First-principles data

AlCu(010) (P2_1/m, No. 11), thickness t = 8.0 Å / DFT (r2SCAN) / WF: 4.63 eV